At the HSE06 level, Mg2CaP2 in P-3m1 shows a computed electronic band gap of 2.08 eV.
According to HSE06, CaIF in P4/nmm has a computed electronic band gap of 5.27 eV.
At the HSE06 level, LiHP2O6 in C2/c shows a computed electronic band gap of 7.76 eV.
According to HSE06, low carnegieite (AlNaSiO4) has a computed electronic band gap of 6.59 eV.
At the r²SCAN level, CaCo2H6 in Pmma shows a computed electronic band gap of 0.00 eV.
According to r2SCAN+rVV10, CaBa2P2 in Ibam has a computed electronic band gap of 0.77 eV.
According to HSE06, BeCaO2 in P3_121 has a computed electronic band gap of 6.88 eV.
At the HSE06 level, TaCu2LiSe4 in P-42m shows a computed electronic band gap of 2.35 eV.
At the HSE06 level, ZrAsTe in Immm shows a computed electronic band gap of 0.00 eV.
At the HSE06 level, Sr2CN2Cl2 in C2/m shows a computed electronic band gap of 5.46 eV.
At the HSE06 level, Pb3AsI3 in P21/m shows a computed electronic band gap of 0.93 eV.
At the r²SCAN level, V2C in Pbcn shows a computed electronic band gap of 0.00 eV. In the lab, VC0.5 (alloy, orthorhombic, Pbcn) shows a band gap of 0 eV (a metal, no gap).
At the HSE06 level, chalcopyrite ZnSnP2 in I-42d shows a computed electronic band gap of 1.68 eV. Measurements on it find a band gap of 1.45 eV (chalcopyrite).
According to HSE06, GaAlAsP in R3m has a computed electronic band gap of 1.94 eV.
At the r²SCAN level, RhNa4O4 in I4/m shows a computed electronic band gap of 1.22 eV.
At the HSE06 level, ilmenite-type TiMnO3 shows a computed electronic band gap of 3.70 eV.
At the HSE06 level, AlNaK2P2 in Ibam shows a computed electronic band gap of 2.35 eV.
At the r2SCANh level, Sr4Sn3O10 in Cmce shows a computed electronic band gap of 4.36 eV.
At the HSE06 level, Zn3MgSe4 in I-42m shows a computed electronic band gap of 2.68 eV.
According to HSE06, ZnTlF3 in Pm-3m has a computed electronic band gap of 5.06 eV.
According to HSE06, Li2CdO2 in P-3m1 has a computed electronic band gap of 3.61 eV.
According to HSE06, Pd2La2O5 in P4_2/m has a computed electronic band gap of 2.88 eV.
According to r2SCAN+U, Mn2Sb2O7 in C2/m has a computed electronic band gap of 0.75 eV.
According to HSE06, SrMgF4 in Cmc21 has a computed electronic band gap of 9.12 eV.